Calculated properties

B19 PtNb | r²SCAN | a 4.625 Å | lattice parameter b 2.789 Å | cell parameter along the c axis 5.029 Å | mass per unit volume 14.74 g/cm^3 | nearest-neighbor distance averaged over all atoms 2.789 Å | mean bond length at the Pt site for 12-fold coordination 2.840 Å
Na2NbVS4 [P-6m2] | r²SCAN | a 3.362 Å | cell parameter along the c axis 14.03 Å
HfZrTaS6 [Cm] | r2SCAN+D3(BJ) | a 13.27 Å | lattice parameter b 3.533 Å | cell parameter along the c axis 8.494 Å | mass per unit volume 5.578 g/cm^3 | nearest-neighbor distance averaged over all atoms 2.494 Å | ∠(a, c) of the conventional cell 106.0 deg
Pt₃Ti₅ [Cmmm], point defect Pd_Pt (next to 4 Pt and 8 Ti), 1 of 12 replaced | r²SCAN | a 7.868 Å | lattice parameter b 8.216 Å | cell parameter along the c axis 3.902 Å | avg. dopant–NN distance (12 neighbors) 2.800 Å | lattice volume change on a per-atom basis -0.026 %
CrLi₂NaO₄ [I4̄2m] | r²SCAN | a 4.938 Å | cell parameter along the c axis 7.352 Å | mass per unit volume 2.832 g/cm^3 | nearest-neighbor distance averaged over all atoms 1.848 Å | minimum interatomic distance 1.701 Å
La₄As₂TeS [Imma] | r²SCAN | a 8.735 Å | lattice parameter b 8.820 Å | cell parameter along the c axis 12.41 Å
HfCo₂Si₂ [I4/mmm], point defect Na_Hf, 1 of 5 replaced | r²SCAN | a 3.723 Å | cell parameter along the c axis 9.542 Å | avg. dopant–NN distance (16 neighbors) 2.962 Å | lattice volume change on a per-atom basis 1.188 %
B2 RuTi [Pm3̄m], point defect Na_Ti, with 3.7% sodium | r²SCAN | a 3.068 Å | avg. dopant–NN distance (8 neighbors) 2.727 Å | lattice volume change on a per-atom basis 0.174 %
LiNbO3-type TiMgO₃ | HSE | a 5.060 Å | cell parameter along the c axis 13.70 Å [measured: a = 5.077, c = 13.716 Å (LiNbO3-type, quenched from 21 GPa and 1600 °C, measured at ambient pressure, powder X-ray diffraction)]
PbAg₂Br₄ [C2/m] | GGA-PBEsol | a 13.40 Å | lattice parameter b 4.482 Å | cell parameter along the c axis 7.469 Å | mass per unit volume 5.674 g/cm^3 | nearest-neighbor distance averaged over all atoms 2.656 Å | ∠(a, c) of the conventional cell 104.3 deg
Sn4S3Se4Te [Pm] | r2SCAN+D3(BJ) | a 6.561 Å | lattice parameter b 3.806 Å | cell parameter along the c axis 12.55 Å
Bi₂Ag₂O₂SSe [P4mm] | r2SCAN+D3(BJ) | a 3.948 Å | cell parameter along the c axis 9.292 Å
In₄Au₂Pd [P1̄] | GGA-PBEsol | a 3.650 Å | lattice parameter b 7.160 Å | cell parameter along the c axis 6.695 Å | mass per unit volume 10.72 g/cm^3 | nearest-neighbor distance averaged over all atoms 2.736 Å | mean bond length at the In site for 5-fold coordination 2.792 Å
VSnS2Se2 [P-3m1] | r2SCAN+D3(BJ) | a 3.551 Å | cell parameter along the c axis 11.99 Å
PtNiLa₂O₆ [C2/m], point defect Cr_Ni, 1 of 4 replaced | r²SCAN (remark: not the ground state) | a 9.701 Å | lattice parameter b 5.519 Å | cell parameter along the c axis 5.678 Å | avg. dopant–NN distance (6 neighbors) 1.990 Å | lattice volume change on a per-atom basis 0.178 %
Ca2Pt2In3Sn [Cm], Zr substituting for Ca (next to 8 In, 3 Pt and 2 Sn), 1 in 8 | r²SCAN | a 10.62 Å | lattice parameter b 4.420 Å | cell parameter along the c axis 7.598 Å | avg. dopant–NN distance (13 neighbors) 3.280 Å | lattice volume change on a per-atom basis -1.530 %
WVGeSi₃ [P4mm], point defect Ga_Ge, 1 of 4 replaced | r²SCAN | a 3.194 Å | cell parameter along the c axis 7.902 Å | avg. dopant–NN distance (10 neighbors) 2.659 Å | lattice volume change on a per-atom basis 0.113 %
Al₃BP₃As [Pmm2] | HSE | a 3.698 Å | lattice parameter b 7.511 Å | cell parameter along the c axis 5.340 Å
VTeSe₄, free-standing 2D crystal | GGA-PBEsol | a 5.828 Å | lattice parameter b 16.84 Å | out-of-plane distance between the outermost atoms 3.922 Å
LuCu2O4 [I41/a] | r²SCAN | a 5.564 Å | cell parameter along the c axis 9.488 Å
Sn₄Ni [P4/nbm] | GGA-PBEsol | a 6.256 Å | cell parameter along the c axis 5.684 Å | mass per unit volume 7.966 g/cm^3 | nearest-neighbor distance averaged over all atoms 2.703 Å | minimum interatomic distance 2.703 Å
Al₃GaSc₄N₈ [Cm], point defect Si_N (site 6 of 8), 1 of 24 replaced | HSE | a 11.08 Å | lattice parameter b 3.398 Å | cell parameter along the c axis 11.38 Å | lattice volume change on a per-atom basis 1.517 %
MgC₂ [P4₂/mnm], point defect Br_Mg, 1 of 16 replaced | HSE | a 3.935 Å | cell parameter along the c axis 5.027 Å | lattice volume change on a per-atom basis 1.939 %
FeSeS [P2₁/c], point defect Cl_S, 1 of 8 replaced | r²SCAN | a 5.825 Å | lattice parameter b 5.605 Å | cell parameter along the c axis 5.816 Å | avg. dopant–NN distance (4 neighbors) 2.401 Å | lattice volume change on a per-atom basis 1.548 %
Zn₅STe₄ [Cm], point defect Cl_Te (site 2 of 2), 1 of 12 replaced | r²SCAN | a 7.266 Å | lattice parameter b 21.20 Å | cell parameter along the c axis 4.242 Å | avg. dopant–NN distance (4 neighbors) 2.719 Å | lattice volume change on a per-atom basis 0.274 %
Bi₃La₈Te₄Se [R3̄m], point defect W_Bi, 1 of 6 replaced | r²SCAN | a 9.189 Å | cell parameter along the c axis 22.50 Å | avg. dopant–NN distance (6 neighbors) 2.921 Å | lattice volume change on a per-atom basis -0.772 %
Ba₂LiNaH₆ [P4/mmm], point defect Cd_Na, 1 of 4 replaced | r²SCAN | a 4.123 Å | cell parameter along the c axis 8.255 Å | avg. dopant–NN distance (6 neighbors) 1.995 Å | lattice volume change on a per-atom basis 0.113 %
NbCs₂Br₂I₄ [I4/mmm] | r²SCAN | a 8.233 Å | cell parameter along the c axis 11.08 Å
GdVO4 [I41/amd], P substituting for O, 1 in 24 | GGA-PBEsol | a 7.267 Å | cell parameter along the c axis 6.334 Å | mean separation between the doped site and its nearest neighbour (NN) 2.123 Å | lattice volume change on a per-atom basis 2.882 %
Re₃TaS₄Te₄ [R3m], point defect Sb_S (next to 3 Re), 1 of 16 replaced | r²SCAN | a 7.109 Å | cell parameter along the c axis 18.51 Å | avg. dopant–NN distance (3 neighbors) 2.658 Å | lattice volume change on a per-atom basis 0.701 %
Sn₂CdPb₃S₆ [P1̄] | GGA-PBEsol | a 4.098 Å | lattice parameter b 8.193 Å | cell parameter along the c axis 9.133 Å
WGe₂ [I4/mmm], point defect Li_Ge, 1 of 18 replaced | GGA-PBEsol | a 3.290 Å | cell parameter along the c axis 8.223 Å | avg. dopant–NN distance (10 neighbors) 2.703 Å | lattice volume change on a per-atom basis -0.563 %